Simulation summary

rearranged form of amorphous SiO2 with F, one impact of a neutral 50 eV Ar atom, incident along the normal, aimed at a point 0.1 Å from the middle of the widest gap between the top atoms, on a line that passes 1.84 Å from F 0.5 Å below the top and 1.56 Å from O 1.2 Å below the top, slab at 0 K, depths below the host's highest atom, negative above it / r2SCAN molecular dynamics (remark: one trajectory, not a mean; a learned potential made the glass) / kinetic energy of the projectile (at 0.8 fs) 50.02 eV / kinetic energy of the projectile (at 5 fs) 49.92 eV / kinetic energy of the projectile (at 9.2 fs) 49.15 eV / kinetic energy of the projectile (at 13.5 fs) 46.30 eV / kinetic energy of the projectile (at 17.9 fs) 41.73 eV / kinetic energy of the projectile (at 22.5 fs) 40.25 eV
uncharged aqueous species [VCl(OH)2(H2O)3], octahedral, S = 1 / ωB97M-V/SMD//B3LYP-D4 with no outer waters / Wiberg bond order from V to Cl 0.46 / Wiberg bond order from V to hydroxide 0.76 / lowest Wiberg bond order from V to water 0.22 / highest Wiberg bond order from V to water 0.24
amorphous InGaZnO4 of low density (5.24 g/cm³), Zn atom (bonded to 4 O at 1.98 to 2.09 Å), defect-free, quenched sample 2 / HSE06 on r2SCAN geometries (remark: such values missed their lab check; a learned potential made the glass) / quadrupole coupling C_Q of ⁶⁷Zn 18.4 MHz
the coincidence interface of Ru(0001) with Al-terminated α-Al2O3(0001), matched at 3:1 surface cells, rotated by 30°, Al2O3 strained by -1.6% and -1.6% / r2SCAN+rVV10 (remark: the same calculation in r2SCAN missed its lab check; an idealized interface) / work of adhesion 2.06 J/m²